At the HSE06 level, ordered Cd0.25Hg0.25Zn0.5Te in #6 shows a theoretical E_g^dir of 1.259 eV and a hole eff. mass (directional harmonic avg.) of 0.213 m_e.